DFT results

| compound | space group | case | method | highest single-atom vibrational wavenumber with all other atoms frozen [1/cm] |
|---|---|---|---|---|
| 4H-SiC | P63mc | O on C's site next to Sc on Si's site, 4H polytype, charge -1, Cs symmetry, atom: the defect's O, with 2 Si and 1 Sc as neighbours | RPBE at r2SCAN's lattice | 754 |
| 2H-AlN | - | oxygen substitutional on nitrogen (ON), charge -1, Cs symmetry, atom: the defect's O, with 3 Al as neighbours | RPBE at r2SCAN's lattice | 684 |